α-quartz SiO2, K in an interstitial position (K_i), charge +1, atom: O with 2 Si at 1.64 Å and 1 K at 2.58 Å, 2.6 Å from the defect by HSE06 ΔSCF on r2SCAN geometries (remark: such values missed their lab check) => core-level O 1s binding-energy shift (relative to the perfect crystal) 1.12 eV